| Formula | Space group | System | Method | Result |
|---|---|---|---|---|
| CoPt2Cu | #123 | - | PBEsol+DMFT | largest long-lived d-shell local moment in the paramagnetic state 1.489 μ_B; maximum short-time (τ = 0) d-shell moment 1.864 μ_B; effective mass enhancement 2.724 |
| Ni2AuSn4 | #166 | - | PBEsol+DMFT | largest long-lived d-shell local moment in the paramagnetic state 0.036 μ_B; maximum short-time (τ = 0) d-shell moment 0.952 μ_B; effective mass enhancement 1.111 |
| B2 iron monosilicide | - | -1% uniaxial strain along [001] | PBEsol+DMFT | largest long-lived d-shell local moment in the paramagnetic state 0.100 μ_B; maximum short-time (τ = 0) d-shell moment 1.549 μ_B; effective mass enhancement 1.298 |
| Ta5VIrSb | Pmm2 | - | PBEsol+DMFT | largest long-lived d-shell local moment in the paramagnetic state 0.512 μ_B; maximum short-time (τ = 0) d-shell moment 1.942 μ_B; effective mass enhancement 1.152 |
| CrNi6P | #123 | - | PBEsol+DMFT | largest long-lived d-shell local moment in the paramagnetic state 2.979 μ_B; maximum short-time (τ = 0) d-shell moment 3.373 μ_B |
| orthorhombic MnCoSi | - | - | PBEsol+DMFT | largest long-lived d-shell local moment in the paramagnetic state 2.576 μ_B; maximum short-time (τ = 0) d-shell moment 2.980 μ_B |
| hexagonal Mn3Ge | P63/mmc | +1.5% uniaxial strain along [0001], other dimensions held | PBEsol+DMFT | largest long-lived d-shell local moment in the paramagnetic state 3.179 μ_B; maximum short-time (τ = 0) d-shell moment 3.432 μ_B |
| RbTlRuF6 | F-43m | - | PBEsol+DMFT | largest long-lived d-shell local moment in the paramagnetic state 1.847 μ_B; maximum short-time (τ = 0) d-shell moment 2.080 μ_B |
| Hf3Pd2Al3 | #189 | -1% uniaxial strain along [1-100] | PBEsol+DMFT | largest long-lived d-shell local moment in the paramagnetic state 0.000 μ_B; maximum short-time (τ = 0) d-shell moment 0.844 μ_B; effective mass enhancement 1.005 |
| TiMo4Ru | #12 | - | PBEsol+DMFT | largest long-lived d-shell local moment in the paramagnetic state 0.116 μ_B; maximum short-time (τ = 0) d-shell moment 1.762 μ_B; effective mass enhancement 1.135 |
| Y6FeBi2 | P-62m | on the lattice of Y6FeSb2 | PBEsol+DMFT | largest long-lived d-shell local moment in the paramagnetic state 0.422 μ_B; maximum short-time (τ = 0) d-shell moment 1.905 μ_B; effective mass enhancement 1.106 |
| Pt2Ni3 | Immm | - | PBEsol+DMFT | largest long-lived d-shell local moment in the paramagnetic state 0.325 μ_B; maximum short-time (τ = 0) d-shell moment 1.063 μ_B; effective mass enhancement 1.780 |
| VCo5Al2 | R-3m | - | PBEsol+DMFT | largest long-lived d-shell local moment in the paramagnetic state 1.437 μ_B; maximum short-time (τ = 0) d-shell moment 1.797 μ_B; effective mass enhancement 3.570 |
| Ni6ZnPb | #187 | - | PBEsol+DMFT | largest long-lived d-shell local moment in the paramagnetic state 0.182 μ_B; maximum short-time (τ = 0) d-shell moment 0.988 μ_B; effective mass enhancement 1.878 |
| BaZrPd2Sb2 | #164 | - | PBEsol+DMFT | largest long-lived d-shell local moment in the paramagnetic state 0.007 μ_B; maximum short-time (τ = 0) d-shell moment 0.692 μ_B; effective mass enhancement 1.007 |
| CrPt6Cu | P4/mmm | P4/mmm order with 67% unlike pairs | PBEsol+DMFT | largest long-lived d-shell local moment in the paramagnetic state 3.193 μ_B; maximum short-time (τ = 0) d-shell moment 3.518 μ_B |